First-principles data

According to r2SCAN+SOC, Cd substituting for Ag in tetragonal MoPd9Ag2 [#123] (1 in 4) has a density of states within about 0.4 eV of the Fermi energy of 0.885 states/eV per atom.
According to HSE, Ti substituting for Nb in tetragonal Nb2Pt9Au [#123] (1 in 8) has a density of states within about 0.4 eV of the Fermi energy of 0.389 states/eV per atom.
According to rVV10, Mo3VS4Te4 [Imm2] has a density of states within about 0.4 eV of the Fermi energy of 0.449 states/eV per atom.
According to r2SCAN+SOC, K substituting for Sr in tetragonal SrRuCoAs2 [#119] (1 in 5) has a density of states within about 0.4 eV of the Fermi energy of 0.373 states/eV per atom.
At the r2SCAN+SOC level, cubic La4Ge3 [#220] (remark: doubtful) shows a density of states within about 0.4 eV of the Fermi energy of 0.380 states/eV per atom.
According to SOGGA, a neutral Ti-on-Al antisite in TiMo5PtAl [Pmm2] (32-atom cell) has a density of states within about 0.4 eV of the Fermi energy of 0.911 states/eV per atom.
According to GGA-PBEsol, Mg substituting for Co in Heusler MnCo2Sn (1 in 16) has a density of states within about 0.4 eV of the Fermi energy of 0.465 states/eV per atom, a spin polarisation near the Fermi level of 39.21 %, a cell spin magnetic moment of 39.08 μ_B and a highest spin moment of any atom of 3.168 μ_B.
At the r2SCAN+rVV10 level, the neutral Co vacancy (11-fold site) in hexagonal MnCo6P4 [#187] (33-atom cell) shows a density of states within about 0.4 eV of the Fermi energy of 0.457 states/eV per atom, a spin polarisation near the Fermi level of -20.71 %, a cell spin magnetic moment of 14.76 μ_B and a highest spin moment of any atom of 3.955 μ_B.
At the r²SCAN level, Si substituting for C (next to 5 Nb and 1 Ti) in monoclinic TiNb2WC2 [#6] (1 in 8) shows a density of states within about 0.4 eV of the Fermi energy of 0.490 states/eV per atom.
According to rev-vdW-DF2, Au substituting for In (4-fold site) in tetragonal In3S4 [#141] (1 in 12) has a density of states within about 0.4 eV of the Fermi energy of 0.220 states/eV per atom.
According to r2SCAN+SOC, F substituting for O (site 4 of 4) in tetragonal Ba3TaSn2O9 [#123] (1 in 18) has a density of states within about 0.4 eV of the Fermi energy of 0.125 states/eV per atom.
According to HSE03, C substituting for O (site 3 of 3) in tetragonal KBa3Nb4O12 [#123] (1 in 24) has a density of states within about 0.4 eV of the Fermi energy of 0.168 states/eV per atom.
At the DFT-LDA level, orthorhombic BaSr3Zn8Al2Sn6 [#42] (remark: doubtful) shows a density of states within about 0.4 eV of the Fermi energy of 0.239 states/eV per atom.
According to GGA-PBEsol, Ga substituting for Sn in L12 Pt3Sn [Pm-3m] (1 in 8) has a density of states within about 0.4 eV of the Fermi energy of 0.369 states/eV per atom.
At the r2SCAN+SOC level, Ga substituting for Al in VAl12 [Im-3] (1 in 24) shows a density of states within about 0.4 eV of the Fermi energy of 0.496 states/eV per atom.
According to HSE12, tetragonal Ag6ZnGa [#123] has a density of states within about 0.4 eV of the Fermi energy of 0.231 states/eV per atom.